Relaxed structures from a DFT study of interstitial B at the coincidence interface of Si-terminated CoSi2(111) with bcc Ta(110)

They can include metastable forms and reference structures, such as a clean host or a free molecule. Learned potentials proposed many of the starting structures, and made any amorphous part.

A periodic cell (BCo40Si80Ta64), relaxed in r2SCAN with the first 46 atoms held:
185
Lattice="-7.5171 6.51 0 -11.2757 -6.51 0 -0.9638 0.3663 21.6601" pbc="T T T"
Co -14.222 -3.535 0.444
Co -8.584 -0.28 0.444
Si -12.315 -4.67 0.644
Si -6.677 -1.415 0.644
Si -8.768 -4.629 0.677
Si -3.13 -1.374 0.677
Si -12.531 1.862 0.696
Si -6.893 5.117 0.696
Si -10.67 -1.389 0.8
Si -14.338 -1.29 0.833
Si -5.032 1.866 0.8
Si -8.7 1.965 0.833
Ta -9.664 -2.753 18.799
Ta -4.026 0.502 18.799
Ta -12.078 1.443 18.819
Ta -6.44 4.698 18.819
Ta -12.563 -4.245 18.931
Ta -6.924 -0.99 18.931
Ta -17.401 0.978 18.903
Ta -14.606 2.638 18.903
Ta -11.763 4.233 18.903
Ta -8.968 5.893 18.903
Ta -15.198 -3.142 18.991
Ta -12.2 -1.425 18.959
Ta -14.822 -0.315 18.952
Ta -9.559 0.113 18.991
Ta -6.562 1.83 18.959
Ta -9.183 2.94 18.952
Si -11.538 -5.493 20.914
Si -13.61 -2.161 20.919
Si -5.9 -2.238 20.914
Si -7.972 1.094 20.919
Si -15.421 1.192 20.938
Si -9.783 4.447 20.938
Si -9.727 -1.806 21.067
Si -11.273 0.977 21.098
Si -4.089 1.449 21.067
Si -5.635 4.232 21.098
Co -11.519 -3.186 21.329
Co -5.881 0.069 21.329
Co -7.893 -3.146 21.434
Co -13.409 0.112 21.387
Co -2.255 0.109 21.434
Co -7.771 3.367 21.387
Co -17.198 -0.037 21.517
Co -11.56 3.218 21.517
Si -10.668 -3.486 2.179
Si -6.947 -3.489 2.167
Si -16.319 -0.254 2.221
Si -12.573 -0.224 2.228
Si -5.032 -0.228 2.181
Si -1.308 -0.233 2.169
Si -10.685 3.001 2.223
Si -6.934 3.032 2.229
Si -14.583 -3.426 2.57
Si -8.95 -0.173 2.568
Co -8.825 -4.571 2.943
Co -12.611 -4.507 2.868
Co -6.978 -1.253 2.861
Co -3.189 -1.315 2.942
Co -12.605 1.943 2.954
Co -6.961 5.2 2.951
Co -14.456 -1.257 3.119
Co -10.783 -1.347 3.065
Co -5.141 1.912 3.067
Co -8.82 1.997 3.115
Si -10.725 -5.65 3.702
Si -5.093 -2.393 3.693
Si -8.824 -2.413 3.754
Si -3.184 0.845 3.756
Si -14.467 0.9 3.818
Si -10.764 0.897 3.845
Si -8.825 4.158 3.806
Si -12.612 -2.378 3.907
Si -6.972 0.874 3.893
Si -5.122 4.155 3.853
Si -12.596 -4.548 5.215
Si -6.962 -1.298 5.208
Si -3.164 -1.318 5.248
Si -8.807 -4.576 5.25
Si -10.751 -1.269 5.347
Si -12.621 1.929 5.282
Si -6.971 5.194 5.276
Si -14.479 -1.28 5.403
Si -8.839 1.969 5.399
Si -5.11 1.988 5.35
Co -10.745 -5.671 5.985
Co -5.113 -2.421 5.974
Co -8.796 -2.335 6.036
Co -3.152 0.922 6.04
Co -14.483 0.889 6.148
Co -10.745 0.887 6.146
Co -8.825 4.148 6.124
Co -6.959 0.828 6.241
Co -5.104 4.153 6.161
Co -12.598 -2.415 6.265
Si -10.626 -3.506 6.542
Si -4.985 -0.254 6.54
Si -10.753 3.088 6.83
Si -7.01 -3.459 6.871
Si -14.541 -3.44 6.921
Si -16.402 -0.165 6.89
Si -12.623 -0.172 6.949
Si -8.906 -0.195 6.926
Si -1.35 -0.198 6.861
Si -6.976 3.06 6.938
Si -10.868 -5.636 8.27
Si -5.24 -2.394 8.252
Si -8.927 -2.297 8.301
Si -3.259 0.996 8.297
Si -14.562 0.969 8.41
Si -10.804 0.961 8.414
Si -8.87 4.217 8.38
Si -5.162 4.207 8.428
Si -12.907 -2.234 8.482
Si -7.24 0.971 8.463
Co -11.019 -3.389 8.664
Co -5.331 -0.171 8.676
Co -10.795 3.218 9.156
Co -7.172 -3.436 9.348
Co -16.501 -0.02 9.259
Co -6.974 3.068 9.345
Co -14.664 -3.374 9.449
Co -1.472 -0.171 9.367
Co -12.632 -0.113 9.363
Co -9.025 -0.134 9.426
Si -3.539 -1.009 9.615
Si -9.298 -4.283 9.689
Si -10.818 -1.503 9.707
Si -5.159 1.704 9.732
Si -6.945 -1.187 9.836
Si -8.971 2.153 9.834
Si -6.992 5.246 9.832
Si -12.575 -4.413 9.854
Si -14.631 -1.059 9.865
Si -12.655 2.11 9.892
B -11.773 3.919 10.748
Ta -5.32 -0.32 11.745
Ta -11.007 -3.435 11.791
Ta -13.639 -2.351 11.85
Ta -8.405 -1.904 11.794
Ta -18.86 0.243 11.818
Ta -7.936 0.884 11.818
Ta -2.712 1.355 11.811
Ta -16.296 -1.086 11.866
Ta -13.464 0.497 11.876
Ta -10.618 2.202 11.86
Ta -7.793 3.774 11.867
Ta -10.886 -0.571 11.977
Ta -16.022 1.7 11.964
Ta -5.232 2.651 11.99
Ta -13.412 3.37 12.03
Ta -10.283 5.024 11.982
Ta -12.506 -4.308 14.195
Ta -9.699 -2.676 14.217
Ta -12.287 -1.475 14.246
Ta -6.878 -1.062 14.205
Ta -9.427 0.164 14.236
Ta -4.047 0.559 14.205
Ta -17.461 0.959 14.223
Ta -6.638 1.767 14.224
Ta -9.216 2.991 14.237
Ta -6.4 4.612 14.235
Ta -8.956 5.876 14.236
Ta -15.073 -3.102 14.26
Ta -14.872 -0.273 14.256
Ta -12.036 1.367 14.255
Ta -14.653 2.585 14.301
Ta -11.796 4.226 14.29
Ta -11.124 -3.495 16.528
Ta -5.474 -0.253 16.532
Ta -18.837 0.17 16.534
Ta -2.628 1.387 16.542
Ta -13.688 -2.287 16.593
Ta -8.271 -1.867 16.55
Ta -16.259 -1.068 16.561
Ta -10.865 -0.648 16.562
Ta -13.461 0.546 16.561
Ta -8.04 0.966 16.578
Ta -16.041 1.787 16.553
Ta -10.612 2.203 16.564
Ta -5.228 2.59 16.566
Ta -13.206 3.42 16.555
Ta -7.815 3.807 16.55
Ta -10.38 5.053 16.55

A periodic cell (BCo40Si80Ta64), relaxed in r2SCAN with the first 46 atoms held:
185
Lattice="-7.5171 6.51 0 -11.2757 -6.51 0 -0.9638 0.3663 21.6601" pbc="T T T"
Co -14.222 -3.535 0.444
Co -8.584 -0.28 0.444
Si -12.315 -4.67 0.644
Si -6.677 -1.415 0.644
Si -8.768 -4.629 0.677
Si -3.13 -1.374 0.677
Si -12.531 1.862 0.696
Si -6.893 5.117 0.696
Si -10.67 -1.389 0.8
Si -14.338 -1.29 0.833
Si -5.032 1.866 0.8
Si -8.7 1.965 0.833
Ta -9.664 -2.753 18.799
Ta -4.026 0.502 18.799
Ta -12.078 1.443 18.819
Ta -6.44 4.698 18.819
Ta -12.563 -4.245 18.931
Ta -6.924 -0.99 18.931
Ta -17.401 0.978 18.903
Ta -14.606 2.638 18.903
Ta -11.763 4.233 18.903
Ta -8.968 5.893 18.903
Ta -15.198 -3.142 18.991
Ta -12.2 -1.425 18.959
Ta -14.822 -0.315 18.952
Ta -9.559 0.113 18.991
Ta -6.562 1.83 18.959
Ta -9.183 2.94 18.952
Si -11.538 -5.493 20.914
Si -13.61 -2.161 20.919
Si -5.9 -2.238 20.914
Si -7.972 1.094 20.919
Si -15.421 1.192 20.938
Si -9.783 4.447 20.938
Si -9.727 -1.806 21.067
Si -11.273 0.977 21.098
Si -4.089 1.449 21.067
Si -5.635 4.232 21.098
Co -11.519 -3.186 21.329
Co -5.881 0.069 21.329
Co -7.893 -3.146 21.434
Co -13.409 0.112 21.387
Co -2.255 0.109 21.434
Co -7.771 3.367 21.387
Co -17.198 -0.037 21.517
Co -11.56 3.218 21.517
Si -10.665 -3.492 2.18
Si -6.943 -3.495 2.168
Si -16.318 -0.262 2.223
Si -12.568 -0.231 2.23
Si -5.024 -0.235 2.181
Si -1.301 -0.243 2.168
Si -10.678 2.994 2.222
Si -6.926 3.026 2.227
Si -14.574 -3.439 2.571
Si -8.937 -0.182 2.57
Co -8.824 -4.578 2.942
Co -12.602 -4.524 2.869
Co -6.966 -1.263 2.867
Co -3.183 -1.326 2.944
Co -12.599 1.935 2.955
Co -6.958 5.189 2.958
Co -10.773 -1.352 3.063
Co -14.453 -1.268 3.114
Co -5.133 1.905 3.068
Co -8.808 1.99 3.11
Si -10.717 -5.662 3.715
Si -5.082 -2.404 3.704
Si -8.816 -2.422 3.755
Si -3.177 0.832 3.757
Si -14.463 0.893 3.807
Si -10.752 0.892 3.837
Si -8.821 4.146 3.816
Si -12.602 -2.395 3.887
Si -6.962 0.865 3.896
Si -5.116 4.145 3.855
Si -12.58 -4.576 5.215
Si -8.803 -4.594 5.25
Si -6.95 -1.312 5.211
Si -10.73 -1.281 5.342
Si -3.159 -1.339 5.251
Si -12.607 1.916 5.281
Si -6.971 5.172 5.286
Si -14.472 -1.302 5.398
Si -8.818 1.964 5.392
Si -5.096 1.975 5.352
Co -10.729 -5.699 6.009
Co -8.78 -2.354 6.038
Co -5.104 -2.438 5.991
Co -3.139 0.898 6.04
Co -14.477 0.871 6.13
Co -10.713 0.89 6.131
Co -8.831 4.129 6.144
Co -12.584 -2.445 6.222
Co -6.944 0.816 6.242
Co -5.094 4.137 6.166
Si -10.616 -3.523 6.548
Si -4.974 -0.266 6.538
Si -14.533 -3.474 6.918
Si -6.986 -3.483 6.87
Si -16.376 -0.188 6.907
Si -12.598 -0.204 6.881
Si -8.884 -0.212 6.913
Si -1.344 -0.218 6.882
Si -10.75 3.077 6.876
Si -6.971 3.052 6.942
Si -10.839 -5.675 8.294
Si -5.225 -2.414 8.275
Si -8.87 -2.337 8.293
Si -3.257 0.928 8.305
Si -12.877 -2.302 8.441
Si -14.536 0.938 8.395
Si -10.762 0.965 8.389
Si -8.897 4.196 8.404
Si -5.149 4.184 8.438
Si -7.242 0.975 8.462
Co -10.97 -3.426 8.681
Co -5.349 -0.176 8.665
Co -12.604 -0.13 9.21
Co -16.426 -0.043 9.304
Co -6.995 3.068 9.336
Co -10.837 3.229 9.254
Co -7.13 -3.457 9.386
Co -14.652 -3.44 9.401
Co -1.468 -0.216 9.379
Co -9.002 -0.137 9.439
Si -9.273 -4.301 9.715
Si -10.74 -1.501 9.659
Si -3.622 -1.05 9.671
Si -5.166 1.711 9.718
Si -12.579 -4.457 9.823
Si -12.624 2.005 9.807
Si -6.964 5.242 9.839
Si -14.541 -1.175 9.922
Si -6.924 -1.18 9.852
Si -8.987 2.165 9.857
B -12.502 -1.343 10.773
Ta -11.088 -3.374 11.748
Ta -8.344 -1.923 11.807
Ta -5.351 -0.206 11.787
Ta -18.883 0.266 11.812
Ta -7.969 0.922 11.841
Ta -2.73 1.303 11.794
Ta -13.249 3.493 11.813
Ta -16.345 -1.02 11.875
Ta -13.442 0.548 11.856
Ta -10.658 2.213 11.863
Ta -7.836 3.813 11.862
Ta -10.345 4.991 11.949
Ta -10.825 -0.557 12.002
Ta -15.985 1.75 11.985
Ta -5.293 2.669 11.981
Ta -13.822 -2.432 12.075
Ta -12.517 -4.316 14.207
Ta -9.697 -2.679 14.205
Ta -6.867 -1.059 14.19
Ta -4.056 0.561 14.216
Ta -17.46 0.984 14.212
Ta -12.045 1.379 14.232
Ta -6.661 1.778 14.242
Ta -14.612 2.628 14.224
Ta -9.233 3.008 14.241
Ta -11.816 4.224 14.212
Ta -6.431 4.643 14.245
Ta -8.981 5.875 14.227
Ta -15.132 -3.104 14.331
Ta -12.277 -1.463 14.315
Ta -14.877 -0.233 14.261
Ta -9.422 0.173 14.261
Ta -11.116 -3.496 16.533
Ta -8.268 -1.864 16.543
Ta -5.48 -0.257 16.528
Ta -18.845 0.18 16.528
Ta -16.028 1.801 16.532
Ta -13.207 3.424 16.533
Ta -7.83 3.819 16.548
Ta -10.393 5.051 16.541
Ta -13.694 -2.28 16.616
Ta -16.266 -1.049 16.573
Ta -10.859 -0.648 16.578
Ta -13.458 0.558 16.554
Ta -8.043 0.977 16.59
Ta -2.633 1.384 16.55
Ta -10.618 2.208 16.562
Ta -5.247 2.591 16.582

A periodic cell (BCo40Si80Ta64), relaxed in r2SCAN with the first 46 atoms held:
185
Lattice="-7.5171 6.51 0 -11.2757 -6.51 0 -0.9638 0.3663 21.6601" pbc="T T T"
Co -14.222 -3.535 0.444
Co -8.584 -0.28 0.444
Si -12.315 -4.67 0.644
Si -6.677 -1.415 0.644
Si -8.768 -4.629 0.677
Si -3.13 -1.374 0.677
Si -12.531 1.862 0.696
Si -6.893 5.117 0.696
Si -10.67 -1.389 0.8
Si -14.338 -1.29 0.833
Si -5.032 1.866 0.8
Si -8.7 1.965 0.833
Ta -9.664 -2.753 18.799
Ta -4.026 0.502 18.799
Ta -12.078 1.443 18.819
Ta -6.44 4.698 18.819
Ta -12.563 -4.245 18.931
Ta -6.924 -0.99 18.931
Ta -17.401 0.978 18.903
Ta -14.606 2.638 18.903
Ta -11.763 4.233 18.903
Ta -8.968 5.893 18.903
Ta -15.198 -3.142 18.991
Ta -12.2 -1.425 18.959
Ta -14.822 -0.315 18.952
Ta -9.559 0.113 18.991
Ta -6.562 1.83 18.959
Ta -9.183 2.94 18.952
Si -11.538 -5.493 20.914
Si -13.61 -2.161 20.919
Si -5.9 -2.238 20.914
Si -7.972 1.094 20.919
Si -15.421 1.192 20.938
Si -9.783 4.447 20.938
Si -9.727 -1.806 21.067
Si -11.273 0.977 21.098
Si -4.089 1.449 21.067
Si -5.635 4.232 21.098
Co -11.519 -3.186 21.329
Co -5.881 0.069 21.329
Co -7.893 -3.146 21.434
Co -13.409 0.112 21.387
Co -2.255 0.109 21.434
Co -7.771 3.367 21.387
Co -17.198 -0.037 21.517
Co -11.56 3.218 21.517
Si -10.674 -3.504 2.178
Si -6.951 -3.504 2.17
Si -16.329 -0.276 2.221
Si -1.316 -0.252 2.165
Si -12.581 -0.243 2.234
Si -5.035 -0.246 2.177
Si -10.692 2.977 2.225
Si -6.944 3.014 2.231
Si -14.603 -3.459 2.569
Si -8.956 -0.206 2.57
Co -8.832 -4.596 2.938
Co -12.622 -4.531 2.86
Co -6.974 -1.27 2.871
Co -3.197 -1.339 2.94
Co -12.614 1.92 2.961
Co -6.974 5.178 2.954
Co -10.792 -1.372 3.065
Co -14.471 -1.288 3.119
Co -5.162 1.887 3.072
Co -8.828 1.964 3.119
Si -10.736 -5.674 3.699
Si -8.826 -2.44 3.747
Si -5.095 -2.421 3.712
Si -3.199 0.817 3.749
Si -14.477 0.87 3.818
Si -10.773 0.868 3.85
Si -8.84 4.126 3.802
Si -12.626 -2.411 3.897
Si -6.987 0.847 3.926
Si -5.14 4.127 3.863
Si -12.62 -4.601 5.199
Si -8.823 -4.63 5.24
Si -3.195 -1.366 5.242
Si -6.969 -1.34 5.22
Si -10.761 -1.321 5.343
Si -12.637 1.88 5.293
Si -7.006 5.15 5.278
Si -14.51 -1.335 5.404
Si -8.853 1.913 5.413
Si -5.143 1.953 5.359
Co -10.768 -5.717 5.99
Co -5.122 -2.474 6.005
Co -8.794 -2.394 6.02
Co -3.186 0.882 6.026
Co -8.868 4.099 6.116
Co -12.621 -2.49 6.238
Co -14.511 0.837 6.151
Co -10.76 0.823 6.154
Co -5.149 4.109 6.178
Co -6.975 0.781 6.297
Si -10.632 -3.543 6.507
Si -5.003 -0.297 6.535
Si -1.393 -0.227 6.848
Si -14.586 -3.5 6.922
Si -7.013 -3.515 6.882
Si -12.66 -0.255 6.925
Si -8.917 -0.266 6.945
Si -16.433 -0.213 6.908
Si -10.777 3.011 6.88
Si -7.026 3.012 6.98
Si -10.909 -5.72 8.275
Si -5.262 -2.476 8.298
Si -8.932 -2.4 8.28
Si -3.324 0.916 8.297
Si -8.959 4.208 8.321
Si -12.962 -2.34 8.448
Si -10.847 0.827 8.402
Si -14.605 0.902 8.417
Si -5.228 4.17 8.453
Co -11.046 -3.475 8.615
Co -5.398 -0.203 8.648
Si -7.344 0.963 8.552
Co -10.884 3.103 9.228
Co -12.729 -0.256 9.306
Co -1.538 -0.181 9.333
Co -16.553 -0.061 9.3
Co -7.164 -3.522 9.421
Co -14.713 -3.443 9.434
Co -9.058 -0.319 9.389
Co -7.028 3.058 9.378
Si -3.669 -1.103 9.65
Si -9.342 -4.341 9.682
Si -10.901 -1.612 9.651
Si -5.238 1.679 9.724
Si -12.603 -4.442 9.836
Si -6.96 -1.227 9.825
Si -14.7 -1.144 9.848
Si -12.626 1.905 9.871
Si -7.073 5.215 9.889
B -9.941 1.193 10.278
Si -9.01 3.036 10.362
Ta -7.988 0.989 11.662
Ta -11 -3.425 11.78
Ta -13.609 -2.327 11.821
Ta -8.368 -1.862 11.813
Ta -10.883 -0.47 11.82
Ta -5.357 -0.197 11.765
Ta -18.857 0.306 11.816
Ta -2.689 1.365 11.824
Ta -13.295 3.519 11.794
Ta -16.282 -1.034 11.896
Ta -13.509 0.548 11.865
Ta -10.288 5.059 11.916
Ta -16.007 1.772 11.956
Ta -5.165 2.656 11.986
Ta -10.751 2.296 12.052
Ta -7.646 3.953 12.161
Ta -12.483 -4.273 14.195
Ta -9.683 -2.642 14.201
Ta -12.263 -1.439 14.201
Ta -6.868 -1.031 14.153
Ta -14.846 -0.227 14.243
Ta -9.431 0.208 14.192
Ta -4.042 0.591 14.207
Ta -17.44 1.017 14.23
Ta -6.639 1.787 14.218
Ta -14.628 2.659 14.226
Ta -11.813 4.256 14.205
Ta -15.034 -3.083 14.26
Ta -12.077 1.382 14.269
Ta -9.208 3.039 14.343
Ta -6.327 4.676 14.342
Ta -8.96 5.907 14.252
Ta -11.11 -3.474 16.524
Ta -8.266 -1.84 16.527
Ta -5.482 -0.24 16.511
Ta -18.833 0.198 16.549
Ta -2.618 1.4 16.545
Ta -16.018 1.825 16.542
Ta -13.207 3.44 16.537
Ta -10.394 5.069 16.545
Ta -13.669 -2.274 16.585
Ta -16.235 -1.032 16.587
Ta -10.854 -0.639 16.553
Ta -13.452 0.562 16.553
Ta -8.045 0.984 16.582
Ta -10.621 2.211 16.575
Ta -5.215 2.599 16.572
Ta -7.812 3.82 16.582

A periodic cell (BCo40Si80Ta64), relaxed in r2SCAN with the first 46 atoms held:
185
Lattice="-7.5171 6.51 0 -11.2757 -6.51 0 -0.9638 0.3663 21.6601" pbc="T T T"
Co -14.222 -3.535 0.444
Co -8.584 -0.28 0.444
Si -12.315 -4.67 0.644
Si -6.677 -1.415 0.644
Si -8.768 -4.629 0.677
Si -3.13 -1.374 0.677
Si -12.531 1.862 0.696
Si -6.893 5.117 0.696
Si -10.67 -1.389 0.8
Si -14.338 -1.29 0.833
Si -5.032 1.866 0.8
Si -8.7 1.965 0.833
Ta -9.664 -2.753 18.799
Ta -4.026 0.502 18.799
Ta -12.078 1.443 18.819
Ta -6.44 4.698 18.819
Ta -12.563 -4.245 18.931
Ta -6.924 -0.99 18.931
Ta -17.401 0.978 18.903
Ta -14.606 2.638 18.903
Ta -11.763 4.233 18.903
Ta -8.968 5.893 18.903
Ta -15.198 -3.142 18.991
Ta -12.2 -1.425 18.959
Ta -14.822 -0.315 18.952
Ta -9.559 0.113 18.991
Ta -6.562 1.83 18.959
Ta -9.183 2.94 18.952
Si -11.538 -5.493 20.914
Si -13.61 -2.161 20.919
Si -5.9 -2.238 20.914
Si -7.972 1.094 20.919
Si -15.421 1.192 20.938
Si -9.783 4.447 20.938
Si -9.727 -1.806 21.067
Si -11.273 0.977 21.098
Si -4.089 1.449 21.067
Si -5.635 4.232 21.098
Co -11.519 -3.186 21.329
Co -5.881 0.069 21.329
Co -7.893 -3.146 21.434
Co -13.409 0.112 21.387
Co -2.255 0.109 21.434
Co -7.771 3.367 21.387
Co -17.198 -0.037 21.517
Co -11.56 3.218 21.517
Si -10.676 -3.504 2.192
Si -6.953 -3.515 2.168
Si -16.319 -0.279 2.219
Si -1.309 -0.252 2.169
Si -12.574 -0.24 2.227
Si -5.036 -0.24 2.177
Si -10.7 2.99 2.216
Si -6.937 3.013 2.237
Si -14.577 -3.455 2.571
Si -8.961 -0.191 2.564
Co -6.992 -1.273 2.841
Co -8.833 -4.607 2.949
Co -12.614 -4.544 2.888
Co -3.199 -1.326 2.944
Co -6.958 5.181 2.947
Co -12.608 1.919 2.965
Co -10.789 -1.361 3.078
Co -14.453 -1.284 3.116
Co -5.133 1.89 3.067
Co -8.845 1.982 3.095
Si -10.734 -5.681 3.73
Si -8.826 -2.443 3.742
Si -5.115 -2.402 3.678
Si -3.203 0.822 3.793
Si -14.474 0.866 3.824
Si -6.979 0.85 3.847
Si -8.834 4.145 3.79
Si -5.122 4.119 3.849
Si -12.613 -2.42 3.905
Si -10.768 0.87 3.869
Si -12.63 -4.615 5.244
Si -6.981 -1.307 5.198
Si -3.222 -1.303 5.249
Si -8.825 -4.649 5.258
Si -12.641 1.885 5.283
Si -6.961 5.146 5.264
Si -14.488 -1.345 5.401
Si -10.753 -1.322 5.36
Si -8.842 1.931 5.364
Si -5.118 1.912 5.364
Co -5.161 -2.429 5.945
Co -10.782 -5.737 6.03
Co -8.798 -2.41 6.012
Co -7 0.815 6.137
Co -3.199 0.852 6.121
Co -8.827 4.132 6.091
Co -12.609 -2.486 6.244
Co -14.483 0.823 6.162
Co -10.743 0.833 6.227
Co -5.111 4.091 6.156
Si -10.632 -3.557 6.542
Si -10.767 3.09 6.561
Si -5.094 -0.296 6.774
Si -7.009 -3.527 6.855
Si -8.835 -0.289 6.912
Si -1.384 -0.279 6.904
Si -16.413 -0.231 6.889
Si -6.985 2.981 6.915
Si -14.558 -3.51 6.951
Si -12.646 -0.275 6.964
Si -5.191 -2.579 8.219
Si -10.905 -5.767 8.326
Si -8.866 -2.455 8.279
Si -6.986 0.731 8.386
Si -14.539 0.852 8.431
Si -3.194 0.874 8.38
Si -8.877 4.045 8.356
Si -5.162 4.106 8.418
Si -12.881 -2.376 8.474
Si -10.74 0.506 8.469
Co -10.974 -3.513 8.673
Co -10.768 2.688 8.695
Co -5.014 -0.459 9.031
Co -16.511 -0.122 9.242
Co -6.964 2.917 9.314
Co -7.097 -3.571 9.41
Co -14.649 -3.463 9.432
Co -8.839 -0.384 9.383
Co -12.638 -0.338 9.414
Co -1.539 -0.345 9.536
Si -9.26 -4.404 9.682
Si -10.734 -1.652 9.748
Si -8.956 1.907 9.711
Si -5.11 1.609 9.788
Si -12.55 1.917 9.795
Si -10.91 4.473 9.842
Si -12.539 -4.493 9.869
Si -6.83 -1.321 9.898
Si -14.671 -1.174 9.851
Si -6.957 5.12 9.851
B -3.504 -0.1 10.301
Ta -10.973 -3.449 11.811
Ta -8.365 -1.894 11.819
Ta -5.333 -0.208 11.847
Ta -18.828 0.228 11.836
Ta -13.446 0.568 11.841
Ta -7.987 0.946 11.84
Ta -10.643 2.397 11.751
Ta -13.594 -2.28 11.852
Ta -16.274 -1.058 11.899
Ta -10.856 -0.481 11.909
Ta -2.658 1.439 11.875
Ta -13.284 3.468 11.86
Ta -7.841 3.808 11.865
Ta -15.977 1.729 11.972
Ta -5.268 2.7 11.997
Ta -10.277 5.152 12.114
Ta -12.477 -4.261 14.212
Ta -9.683 -2.651 14.21
Ta -12.255 -1.422 14.221
Ta -6.884 -1.03 14.211
Ta -14.84 -0.233 14.25
Ta -9.438 0.203 14.221
Ta -17.435 0.981 14.225
Ta -12.019 1.421 14.199
Ta -6.653 1.806 14.246
Ta -14.611 2.636 14.232
Ta -9.23 3.041 14.236
Ta -15.054 -3.053 14.268
Ta -4.045 0.621 14.26
Ta -11.835 4.256 14.264
Ta -6.388 4.635 14.252
Ta -8.92 5.917 14.313
Ta -11.106 -3.472 16.53
Ta -8.268 -1.853 16.546
Ta -5.486 -0.237 16.541
Ta -13.445 0.57 16.546
Ta -16.017 1.806 16.542
Ta -13.209 3.432 16.541
Ta -13.672 -2.256 16.593
Ta -16.244 -1.044 16.568
Ta -10.858 -0.626 16.552
Ta -18.823 0.193 16.552
Ta -8.052 0.985 16.581
Ta -2.621 1.415 16.559
Ta -10.622 2.223 16.553
Ta -5.226 2.612 16.573
Ta -7.814 3.822 16.555
Ta -10.387 5.065 16.564
